{"formula": "trigonal Ir₂LaO₆", "sg": "P3̄1m", "xc": "HSE06", "theoretical lowest direct bandgap [eV]": 0.81}
{"formula": "rhombohedral Cl₉Cs₃Mn₂Zn", "sg": "R3m", "xc": "HSE06", "theoretical lowest direct bandgap [eV]": 4.58}
{"formula": "Rb2NbCl4F2", "sg": "C2/m", "xc": "HSE06", "theoretical lowest direct bandgap [eV]": 2.57}
{"formula": "cubic CaCrF₆", "sg": "Fm3̄m", "xc": "HSE06", "theoretical lowest direct bandgap [eV]": 3.31}